Q: What does r2SCAN+U give for MnSb4O12 (P2)?
A: The average volume per atom is 12.3 Å³/atom.

Q: What does r2SCAN, from the Fermi surface give for Sc4PtTe (scandium platinum telluride) (Pnma)?
A: The ⟨ω_p⟩ is 2.18 eV.

Q: What does r2SCAN+U+rVV10 give for LuWO4 (lutetium tungsten oxide) (P2/c)?
A: The mass density is 10.04 g/cc and the energy relative to competing phases is 8 meV per atom.

Q: What does r²SCAN give for Hf3TiO8 (I-42m)?
A: The total magnetic moment per atom is 0.00 μ_B/atom.

Q: What does HSE give for YTiNbO6 (yttrium titanium niobium oxide) (P2_1/c)?
A: The total magnetic moment per atom is 0.00 μ_B/atom.

Q: What does r2SCAN, from the Fermi surface give for purple bronze TlMo6O17?
A: The ⟨ω_p⟩ is 2.38 eV.

Task: estimate the GGA-PBEsol result for a (103)-oriented surface of Y2AlGe3 (yttrium aluminum germanide) (Pnma).
Answer: electron work function 3.49 eV

Task: estimate the DD-RSH-CAM with spin-orbit coupling result for AgGaSnS4 (I-4).
Answer: computed band gap E_g 3.14 eV